Calculated properties

PET-OMat-S (machine-learned potential) predicts that Ge5Se6 (C2/m, monoclinic) has a bulk modulus of 37 GPa.
LAK gives Te substituting for Se in MgIn2Se4 (I-4) (1 in 20) a calculated widest gap near the Fermi level of 2.068 eV and a calculated gap between filled and empty levels of 2.068 eV.